Computed values

the SiH₂Cl₂ adsorbate on the Si termination of TaSi₂(10-12) with an existing CH₃ adlayer (7.9 CH₃ nm⁻²) (1.53 nm² cell) was studied in RPBE//rev-vdW-DF2 (remark: the same calculation in rev-vdW-DF2 missed its lab check on clean surfaces; the surface itself rearranges; an adsorbed state may be short-lived; it may split as it lands; the layer has a lower arrangement that the search missed), where its ΔE_ads (negative for stable adsorption) equals 0.37 eV.